First-principles data

* cubic ScAl (Pm3̄m), interstitial sulfur diffusion, at the highest saddle for diffusion in three dimensions, S next to 3 Al and 2 Sc, host Al displaced off the lattice sites: r2SCAN lower local-mode energy ħω_⊥ of sulfur transverse to the path (frozen host) 37 meV, higher vibrational energy ħω of S perpendicular to the migration path (host atoms fixed) 50 meV